dried amorphous SiO2 substrate with exposed, strained silicon sites and 1.4 × 10¹⁴ free OH groups per cm², N atom (bonded to 2 C, and to Si of the surface) of intact adsorbed pyridine, adsorbed at a surface density of 0.69 × 10¹⁴ per cm²; PBEsol ΔSCF on r²SCAN+rVV10 geometries (remark: not checked against measurements; one small patch, and a learned potential made the glass; the surface is metastable, as it has a lower form); core-level N 1s binding-energy shift (relative to N bonded to 2 C in gaseous pyridine): 2.37 eV
amorphous HfO2 between TiN(001) electrodes with 5.2 more O per nm², N atom (bonded to 1 N at 1.34 Å and 3 Ti at 1.94 to 2.01 Å; 2.6 Å from the defect's centre; 0.3 Å into the electrode from the electrode's outer plane) at interstitial F (2.3 Å into the electrode from the electrode's outer plane) in a stack; PBEsol ΔSCF on r²SCAN geometries (remark: atoms' shifts narrowly missed their lab check; one small model of the interface; the stack has a lower, rebuilt form; includes a wider rearrangement of the stack; atoms move off their sites; a lower structure may be missing); core-level N 1s binding-energy shift (relative to the same atom without the defect): 0.43 eV; initial-state part of the N 1s shift (relative to the same atom without the defect): 0.13 eV; final-state (screening) part of the N 1s shift (relative to the same atom without the defect): 0.30 eV
β-Si3N4, pair made of germanium on the silicon site and the oxygen interstitial (Ge_Si–O_i), charge 0, atom: N with 1 O at 1.51 Å, 2 Si at 1.77 to 1.83 Å and 1 Ge at 1.88 Å, 1.5 Å from the defect; PBEsol ΔSCF on r²SCAN geometries (remark: such values missed their lab check); core-level N 1s binding-energy shift (relative to the same site in the perfect crystal): 2.30 eV; core-level N 1s binding-energy shift (relative to the mean over N's sites in the perfect crystal): 2.40 eV
bare α-Al2O3 (0001) substrate, N atom (bonded to 2 C and Hf, and to Al of the surface; one of 3 alike) of intact adsorbed Hf(NEtMe)4, adsorbed at a surface density of 0.73 × 10¹⁴ per cm²; HSE06 ΔSCF on r²SCAN+rVV10 geometries (remark: not checked against measurements); core-level N 1s binding-energy shift (relative to N bonded to 2 C and Hf in gaseous Hf(NEtMe)4): 0.72 eV
Si3N4/GaN (polar faces), N atom (bonded to 1 H at 1.02 Å and 2 Si at 1.74 to 1.75 Å; 2.1 Å from the defect's centre; 2.0 Å into the amorphous Si3N4 from the interface at the Ga face (0001) of GaN) at an N vacancy (charge +1; 3.7 Å into the amorphous Si3N4 from the interface at the Ga face (0001) of GaN) in a stack; HSE06 ΔSCF (remark: atoms' shifts narrowly missed their lab check; one small model of the interface; includes a wider rearrangement of the stack); core-level N 1s binding-energy shift (relative to the same atom without the defect): -0.61 eV
BN [F-43m], C on B's site next to a vacancy of B, charge -2, atom: N with 3 B at 1.46 Å, 1.7 Å from the defect; HSE06 ΔSCF on r²SCAN geometries (remark: such values missed their lab check); core-level N 1s binding-energy shift (relative to the perfect crystal): -3.82 eV
SiO2-covered Si3N4 (model 2), N atom (bonded to 3 Si at 1.73 to 1.77 Å; 3.2 Å from the defect's centre; 5.2 Å into the amorphous Si3N4 from the interface) at a Si dangling bond (backed by three N) (charge -1; 5.4 Å into the amorphous Si3N4 from the interface) in a stack; HSE06 ΔSCF (remark: atoms' shifts narrowly missed their lab check; one small model of the interface; the defect has rebonded away from its first site); core-level N 1s binding-energy shift (relative to the mean line inside the amorphous Si3N4 without the defect): 0.17 eV
GaN, iridium interstitial (Ir_i), charge +1, atom: N with 1 Ir at 1.81 Å and 2 Ga at 1.87 to 1.94 Å, 1.8 Å from the defect; r²SCAN ΔSCF (remark: such values missed their lab check; less sure, as charge may have moved towards the hole); core-level N 1s binding-energy shift (relative to the perfect crystal): 0.43 eV; final-state (screening) part of the N 1s shift (relative to the perfect crystal): -0.58 eV
nitrided SiO2 on Si(001), N atom (bonded to 3 Si at 1.71 to 1.83 Å; 3.4 Å from the defect's centre; 0.4 Å into the amorphous SiO2 from the interface) at a Si dangling bond (backed by three Si) (charge -1; 1.0 Å into the Si from the interface) in a stack; HSE06 ΔSCF (remark: atoms' shifts narrowly missed their lab check; one small model of the interface); core-level N 1s binding-energy shift (relative to the same atom without the defect): -0.57 eV
bare anatase TiO2(101), N atom (in C2H6N; bonded to 2 C, and to Ti of the surface) of the adsorbed product of the step Hf(NMe2)4 → Hf(NMe2)3* + NMe2*, coverage 0.86 per nm²; PBEsol ΔSCF on r²SCAN+rVV10 geometries (remark: not checked against measurements; the product may have lower forms); core-level N 1s binding-energy shift (relative to N bonded to 2 C and Hf in gaseous Hf(NMe2)4): -0.10 eV
pseudomorphic Al0.5Ga0.5N/GaN(0001), N atom (bonded to 1 Al at 1.90 Å and 3 Ga at 1.96 Å; 1.0 Å into the Al0.5Ga0.5N from the interface at the Ga face (0001) of GaN) in a stack; PBEsol ΔSCF on HSE06 geometries (remark: atoms' shifts narrowly missed their lab check; one small model of the interface; the alloy is an ordered stand-in; includes this model's interface dipole); core-level N 1s binding-energy shift (relative to the mean line inside the GaN): 0.02 eV; initial-state part of the N 1s shift (relative to the mean line inside the GaN): -0.11 eV; final-state (screening) part of the N 1s shift (relative to the mean line inside the GaN): 0.13 eV
Si4O5N2/Si(001) stack, N atom (bonded to 3 Si at 1.70 to 1.72 Å; 4.7 Å from the defect's centre; 3.7 Å into the amorphous Si4O5N2 from the interface) at interstitial H (charge -1; 4.2 Å into the amorphous Si4O5N2 from the interface) in a stack; HSE06 ΔSCF (remark: atoms' shifts narrowly missed their lab check; one small model of the interface); core-level N 1s binding-energy shift (relative to the same atom without the defect): -0.35 eV
clean Co(0001), N atom (bonded to 2 H and C, and to Co of the surface) of intact adsorbed aniline, adsorbed at a surface density of 1.19 × 10¹⁴ per cm²; RPBE ΔSCF on r²SCAN+rVV10 geometries (remark: not checked against measurements); core-level N 1s binding-energy shift (relative to N bonded to 2 H and C in gaseous aniline, after adding the adsorbate-free surface's work function): -0.05 eV
bare a-InGaZnO4 surface, N atom (bonded to 2 C and Ta, and to Zn of the surface) of intact adsorbed Ta(NMe2)5, adsorbed at a surface density of 0.86 × 10¹⁴ per cm²; HSE06 ΔSCF on r²SCAN+rVV10 geometries (remark: not checked against measurements; one small patch, and a learned potential made the glass; partly dissociated, with a bond stretched by over 18%; at best metastable, as a reacted form is lower; a bond of the surface opens); core-level N 1s binding-energy shift (relative to N bonded to 2 C and Ta in gaseous Ta(NMe2)5, 1.44, 1.45 and 2.03 Å from its heavy neighbours): 0.98 eV
Ru(0001) slab with H adatoms in threefold fcc sites at full monolayer coverage, N atom (bonded to H, 2 C and Hf) of intact adsorbed Hf(NMe2)4, adsorbed at a surface density of 0.99 × 10¹⁴ per cm²; RPBE ΔSCF on r²SCAN+rVV10 geometries (remark: not checked against measurements; partly dissociated, with a bond stretched by over 18%; a bond of the surface opens); core-level N 1s binding-energy shift (relative to N bonded to 2 C and Hf in gaseous Hf(NMe2)4, after adding the adsorbate-free surface's work function): 1.22 eV
hydroxylated monoclinic HfO2(-111), with 2.3 terminal OH and 2.3 bridging OH per nm², N atom (bonded to H, C and N; donating an H bond to O) of intact adsorbed 1,2,4-triazole, coverage 0.76 per nm²; PBEsol ΔSCF on r²SCAN+rVV10 geometries (remark: not checked against measurements); core-level N 1s binding-energy shift (relative to N bonded to H, C and N in gaseous triazole): -1.18 eV
bare Rh(111), N atom (bonded to 2 H, and to 2 Rh of the surface) of intact adsorbed NH2, coverage 1.01 per nm²; r²SCAN ΔSCF on r²SCAN+rVV10 geometries (remark: not checked against measurements); core-level N 1s binding-energy shift (relative to N bonded to 3 H in gaseous NH3, after adding the adsorbate-free surface's work function): -2.32 eV; initial-state part of the N 1s shift (relative to N bonded to 3 H in gaseous NH3, after adding the adsorbate-free surface's work function): 2.47 eV; final-state (screening) part of the N 1s shift (relative to N bonded to 3 H in gaseous NH3, after adding the adsorbate-free surface's work function): -4.79 eV
Si, pair made of a substitutional antimony impurity and the nitrogen interstitial (Sb_Si–N_i), charge +2, atom: N with 3 Si at 1.70 to 1.79 Å, part of the defect; HSE06 ΔSCF on r²SCAN geometries (remark: such values missed their lab check; one k-point can split like atoms by about 0.3 eV); core-level N 1s binding-energy shift (relative to N on Si's site at charge -1): 1.01 eV
clean Cu(111), N atom (bonded to H, C and N) of intact adsorbed 1,2,4-triazole, adsorbed at a surface density of 1.14 × 10¹⁴ per cm²; r²SCAN ΔSCF on r²SCAN+rVV10 geometries (remark: not checked against measurements); core-level N 1s binding-energy shift (relative to N bonded to H, C and N in gaseous triazole, after adding the adsorbate-free surface's work function): -1.38 eV; initial-state part of the N 1s shift (relative to N bonded to H, C and N in gaseous triazole, after adding the adsorbate-free surface's work function): 1.28 eV; final-state (screening) part of the N 1s shift (relative to N bonded to H, C and N in gaseous triazole, after adding the adsorbate-free surface's work function): -2.66 eV
clean W(110), N atom (in C8H23N4Zr; bonded to 2 C and Zr, and to 2 W of the surface) of reacted Zr(NMe2)4 (split into C8H23N4Zr (on W) and H (on W)), adsorbed at a surface density of 0.88 × 10¹⁴ per cm²; PBEsol ΔSCF on r²SCAN+rVV10 geometries (remark: not checked against measurements; other products may be lower); core-level N 1s binding-energy shift (relative to N bonded to 2 C and Zr in gaseous Zr(NMe2)4, after adding the adsorbate-free surface's work function): 1.19 eV
AlN, pair made of boron on the aluminum site and a missing nitrogen atom (BAl–VN), charge +1, atom: N with 1 B at 1.53 Å and 3 Al at 1.96 to 1.98 Å, 1.5 Å from the defect; PBEsol ΔSCF on r²SCAN geometries (remark: such values missed their lab check); core-level N 1s binding-energy shift (relative to the perfect crystal): 1.22 eV
clean c-TaN(100) with a distorted structure, N atom (in H4NSi2; bonded to 2 Si, and to Ta of the surface) of reacted trisilylamine (split into SiH2 (on N and Ta), 3 × H (on Ta) and H4NSi2 (on N and Ta)), adsorbed at a surface density of 0.65 × 10¹⁴ per cm²; r²SCAN ΔSCF on r²SCAN+rVV10 geometries (remark: not checked against measurements; the thin slab distorts; the surface is metastable, as it has a lower form; the slab is probably too thin, so it may be 0.4 eV off; other products may be lower); core-level N 1s binding-energy shift (relative to N bonded to 3 Si in gaseous SiH3(NSi2H6), after adding the adsorbate-free surface's work function): -3.52 eV; initial-state part of the N 1s shift (relative to N bonded to 3 Si in gaseous SiH3(NSi2H6), after adding the adsorbate-free surface's work function): -0.98 eV; final-state (screening) part of the N 1s shift (relative to N bonded to 3 Si in gaseous SiH3(NSi2H6), after adding the adsorbate-free surface's work function): -2.54 eV
amorphous Al2O3 on amorphous Si3N4, N atom (bonded to 1 Si at 1.71 Å and 3 Al at 1.85 to 1.98 Å; 0.6 Å into the amorphous Al2O3 from the interface) in a stack; r²SCAN ΔSCF on HSE06 geometries (remark: atoms' shifts narrowly missed their lab check; one small model of the interface; the band offset between the layers probably has the wrong sign); core-level N 1s binding-energy shift (relative to the mean line inside the amorphous Si3N4): -0.01 eV
Si2N2O/Si(001) stack, N atom (bonded to 3 Si at 1.67 to 1.80 Å; 4.6 Å into the amorphous Si2N2O from the interface) in a stack; HSE06 ΔSCF (remark: atoms' shifts narrowly missed their lab check; one small model of the interface); core-level N 1s binding-energy shift (relative to the mean line inside the amorphous Si2N2O): 0.39 eV
HfO2 on GaN(0001), N atom (bonded to 1 H at 1.01 Å and 3 Ga at 1.95 to 1.98 Å; 1.1 Å into the GaN from the interface at the N face (000-1) of GaN) in a stack; PBEsol ΔSCF on HSE06 geometries (remark: atoms' shifts narrowly missed their lab check; one small model of the interface); core-level N 1s binding-energy shift (relative to the mean line inside the GaN): 0.65 eV; initial-state part of the N 1s shift (relative to the mean line inside the GaN): 0.24 eV; final-state (screening) part of the N 1s shift (relative to the mean line inside the GaN): 0.41 eV
Ir(111)-(2×2) with 0.25 ML of O in fcc sites, N atom (bonded to H and 2 C, and to Ir of the surface) of intact adsorbed pyrrole, adsorbed at a surface density of 0.98 × 10¹⁴ per cm²; PBEsol ΔSCF on r²SCAN+rVV10 geometries (remark: not checked against measurements; a bond of the surface opens); core-level N 1s binding-energy shift (relative to N bonded to H and 2 C in gaseous pyrrole, after adding the adsorbate-free surface's work function): -0.89 eV
clean Mo(110), N atom (bonded to H, N and C, and to Mo of the surface) of intact adsorbed 1,2,4-triazole, adsorbed at a surface density of 0.89 × 10¹⁴ per cm²; r²SCAN ΔSCF on r²SCAN+rVV10 geometries (remark: not checked against measurements); core-level N 1s binding-energy shift (relative to N bonded to H, C and N in gaseous triazole, after adding the adsorbate-free surface's work function): -2.55 eV; initial-state part of the N 1s shift (relative to N bonded to H, C and N in gaseous triazole, after adding the adsorbate-free surface's work function): 0.66 eV; final-state (screening) part of the N 1s shift (relative to N bonded to H, C and N in gaseous triazole, after adding the adsorbate-free surface's work function): -3.21 eV
a-HfO2/a-SiO2 between TiN(001) electrodes with 1.7 extra O atoms per nm², N atom (bonded to 5 Ti at 2.07 to 2.19 Å and 1 La at 2.85 Å; bonded to the added La; in the electrode's outer plane against the amorphous HfO2) at La on Hf's site (2.9 Å into the amorphous HfO2 from the electrode's outer plane) in a stack; LAK ΔSCF on r²SCAN geometries (remark: atoms' shifts narrowly missed their lab check; one small model of the interface; includes a wider rearrangement of the stack); core-level N 1s binding-energy shift (relative to the same atom without the defect): -0.08 eV
cubic diamond (C), pair made of a substitutional nitrogen impurity and a substitutional silicon impurity (NC–SiC), charge +1, atom: N with 3 C at 1.54 Å and 1 Si at 1.72 Å, part of the defect; HSE06 ΔSCF on r²SCAN geometries (remark: such values missed their lab check); core-level N 1s binding-energy shift (relative to N on C's site at charge +1): -0.83 eV
bare TiN(100), N atom (bonded to 2 C, and to Ti of the surface) of intact adsorbed imidazole, coverage 0.86 per nm²; r²SCAN ΔSCF on r²SCAN+rVV10 geometries (remark: not checked against measurements; the hole is probably overscreened in this small cell); core-level N 1s binding-energy shift (relative to N bonded to 2 C in gaseous imidazole, after adding the adsorbate-free surface's work function): -1.67 eV; final-state (screening) part of the N 1s shift (relative to N bonded to 2 C in gaseous imidazole, after adding the adsorbate-free surface's work function): -3.32 eV
clean C54-TiSi2(001), N atom (bonded to 3 C, and to Ti of the surface) of intact adsorbed NMe3, adsorbed at a surface density of 0.64 × 10¹⁴ per cm²; r²SCAN ΔSCF on r²SCAN+rVV10 geometries (remark: not checked against measurements; the thin slab distorts; the surface is metastable, as it has a lower form); core-level N 1s binding-energy shift (relative to N bonded to 3 C in gaseous NMe3, after adding the adsorbate-free surface's work function): -0.22 eV; initial-state part of the N 1s shift (relative to N bonded to 3 C in gaseous NMe3, after adding the adsorbate-free surface's work function): 2.08 eV; final-state (screening) part of the N 1s shift (relative to N bonded to 3 C in gaseous NMe3, after adding the adsorbate-free surface's work function): -2.30 eV
clean NiAl(110), N atom (bonded to 2 C and Hf; one of 2 alike) of intact adsorbed HfCp(NMe2)3, adsorbed at a surface density of 1.08 × 10¹⁴ per cm²; r²SCAN ΔSCF on r²SCAN+rVV10 geometries (remark: not checked against measurements; the hole is probably overscreened in this small cell; a charge-transfer final state, so the main line may lie higher); core-level N 1s binding-energy shift (relative to N bonded to 2 C and Hf in gaseous HfCp(NMe2)3, after adding the adsorbate-free surface's work function): 1.23 eV; final-state (screening) part of the N 1s shift (relative to N bonded to 2 C and Hf in gaseous HfCp(NMe2)3, after adding the adsorbate-free surface's work function): -0.89 eV